First-principles data

r2SCAN+rVV10 predicts that C10H24N2O2 in P2_1 has a second-order elastic constant C11 of 24.0 GPa, a second-order elastic constant C12 of 10.3 GPa, a second-order elastic constant C13 of 11.6 GPa, a second-order elastic constant C22 of 14.1 GPa, a second-order elastic constant C23 of 9.0 GPa and a second-order elastic constant C33 of 24.5 GPa.

r2SCAN+U+rVV10 gives NaFe2(SO3)2(OH)·H2O in P-1 a second-order elastic constant C11 of 122 GPa, a second-order elastic constant C12 of 38.8 GPa, a second-order elastic constant C13 of 35.8 GPa, a second-order elastic constant C22 of 65.6 GPa, a second-order elastic constant C23 of 38.3 GPa and a second-order elastic constant C33 of 79.1 GPa.

r2SCAN gives YbZn13 in Fm-3c a second-order elastic constant C11 of 182 GPa, a second-order elastic constant C12 of 43.4 GPa and a second-order elastic constant C44 of 40.4 GPa.

r2SCAN predicts that La3Mg3PdAu2 in P-62m has a second-order elastic constant C11 of 79.6 GPa, a second-order elastic constant C12 of 44.8 GPa, a second-order elastic constant C13 of 57.6 GPa, a second-order elastic constant C33 of 83.5 GPa and a second-order elastic constant C44 of 28.3 GPa.

r2SCAN predicts that AgRhLa4 in F-43m (remark: elastically unstable) has a second-order elastic constant C11 of 45.8 GPa, a second-order elastic constant C12 of 49.0 GPa and a second-order elastic constant C44 of 11.2 GPa.

r2SCAN predicts that monocalcium aluminate (CaAl2O4) in P2_1/m has a second-order elastic constant C44 of 82.5 GPa, a second-order elastic constant C55 of 56.1 GPa, a second-order elastic constant C66 of 136 GPa, a second-order elastic constant C15 of 2.0 GPa, a second-order elastic constant C25 of -2.0 GPa and a second-order elastic constant C35 of 1.9 GPa.

r2SCAN predicts that Cr4LaC4 in I4/m has a second-order elastic constant C11 of 256 GPa, a second-order elastic constant C12 of 110 GPa, a second-order elastic constant C13 of 145 GPa, a second-order elastic constant C33 of 290 GPa, a second-order elastic constant C44 of 124 GPa and a second-order elastic constant C66 of 103 GPa.

r2SCAN predicts that TiZrCa2N4 in P2/m has a second-order elastic constant C11 of 382 GPa, a second-order elastic constant C12 of 95.2 GPa, a second-order elastic constant C13 of 76.7 GPa, a second-order elastic constant C22 of 377 GPa, a second-order elastic constant C23 of 78.2 GPa and a second-order elastic constant C33 of 381 GPa.

r2SCAN+rVV10 gives CaGe3Se4 in Pm a second-order elastic constant C44 of 11.9 GPa, a second-order elastic constant C55 of 8.6 GPa, a second-order elastic constant C66 of 46.5 GPa, a second-order elastic constant C15 of 5.9 GPa, a second-order elastic constant C25 of 2.7 GPa and a second-order elastic constant C35 of -1.1 GPa.

r2SCAN gives Sc5ZrN4 in C2/m a second-order elastic constant C44 of 83.7 GPa, a second-order elastic constant C55 of 104 GPa, a second-order elastic constant C66 of 121 GPa, a second-order elastic constant C15 of -12.2 GPa, a second-order elastic constant C25 of -0.2 GPa and a second-order elastic constant C35 of 2.5 GPa.

r2SCAN gives TiZr6Sb2 in P-62m a second-order elastic constant C11 of 183 GPa, a second-order elastic constant C12 of 87.0 GPa, a second-order elastic constant C13 of 77.5 GPa, a second-order elastic constant C33 of 124 GPa and a second-order elastic constant C44 of 69.9 GPa.

r2SCAN+rVV10 predicts that C10H4N2S6 in P-1 has a second-order elastic constant C44 of 9.9 GPa, a second-order elastic constant C55 of 15.0 GPa, a second-order elastic constant C66 of 4.4 GPa, a second-order elastic constant C14 of -0.5 GPa, a second-order elastic constant C15 of 2.1 GPa and a second-order elastic constant C16 of -1.5 GPa.

r2SCAN predicts that Sb2O8STe in P-1 has a second-order elastic constant C45 of -3.2 GPa, a second-order elastic constant C46 of -0.1 GPa and a second-order elastic constant C56 of 0.6 GPa.

r2SCAN+U gives SnCrAsO6 in P4_2nm a second-order elastic constant C11 of 295 GPa, a second-order elastic constant C12 of 193 GPa, a second-order elastic constant C13 of 148 GPa, a second-order elastic constant C33 of 501 GPa, a second-order elastic constant C44 of 120 GPa and a second-order elastic constant C66 of 229 GPa.

r2SCAN+U predicts that VBiSbO6 in C2/c has a second-order elastic constant C46 of 25.1 GPa.

r2SCAN+rVV10 predicts that C25H25BrO5 in P1 has a second-order elastic constant C45 of -0.1 GPa, a second-order elastic constant C46 of 0.2 GPa and a second-order elastic constant C56 of -0.1 GPa.